[r²SCAN] Y2Ni4RhSi3 (P-4m2): electrons per atom (filled shells, Si 3p) = 3.1, band centre from the Fermi level (filled shells, Si 3p) = -3.69 eV
[r²SCAN] AuScSi (P6̄m2, no. 187): electrons per atom (filled shells, Sc 3d) = 2.0, band centre from the Fermi level (filled shells, Sc 3d) = -3.07 eV, electrons per atom (filled shells, Au 5d) = 9.5, band centre from the Fermi level (filled shells, Au 5d) = -6.39 eV, electrons per atom (filled shells, Si 3p) = 3.2, band centre from the Fermi level (filled shells, Si 3p) = -4.23 eV
[r²SCAN] Sn₄InPt₃La₂ (P4̄m2, no. 115): electrons per atom (filled shells, Sn 5p) = 2.7, band centre from the Fermi level (filled shells, Sn 5p) = -3.49 eV
[r²SCAN] NiCo₃N (Pm3̄m, no. 221): electrons per atom (filled shells, Co 3d) = 7.7, band centre from the Fermi level (filled shells, Co 3d) = -2.75 eV, electrons per atom (filled shells, Ni 3d) = 8.9, band centre from the Fermi level (filled shells, Ni 3d) = -1.82 eV, electrons per atom (filled shells, N 2p) = 4.4, band centre from the Fermi level (filled shells, N 2p) = -7.33 eV
[r²SCAN] In₂AuMg₅ (Pbam, no. 55): electrons per atom (filled shells, Au 5d) = 9.8, band centre from the Fermi level (filled shells, Au 5d) = -5.06 eV, electrons per atom (filled shells, In 5s) = 1.7, band centre from the Fermi level (filled shells, In 5s) = -5.61 eV, electrons per atom (filled shells, In 5p) = 3.3, band centre from the Fermi level (filled shells, In 5p) = -2.67 eV
[r²SCAN] Ni₂Ti₄C (Fd3̄m, no. 227): electrons per atom (filled shells, Ti 3d) = 2.9, band centre from the Fermi level (filled shells, Ti 3d) = -2.06 eV, electrons per atom (filled shells, Ni 3d) = 8.8, band centre from the Fermi level (filled shells, Ni 3d) = -2.48 eV, electrons per atom (filled shells, C 2p) = 3.4, band centre from the Fermi level (filled shells, C 2p) = -3.48 eV
[r²SCAN] Pt₂IrMo (Pmm2, no. 25): electrons per atom (filled shells, Mo 4d) = 5.1, band centre from the Fermi level (filled shells, Mo 4d) = -3.20 eV, electrons per atom (filled shells, Ir 5d) = 7.9, band centre from the Fermi level (filled shells, Ir 5d) = -3.43 eV, electrons per atom (filled shells, Pt 5d) = 8.9, band centre from the Fermi level (filled shells, Pt 5d) = -3.89 eV
[r²SCAN] K3EuGe3O8(OH)2 (Pnma): electrons per atom (filled shells, K 3p) = 6.0, band centre from the valence band top (filled shells, K 3p) = -12.19 eV, electrons per atom (filled shells, Eu 5d) = 1.2, band centre from the valence band top (filled shells, Eu 5d) = -2.68 eV, electrons per atom (filled shells, Eu 4f) = 6.2, band centre from the valence band top (filled shells, Eu 4f) = -0.75 eV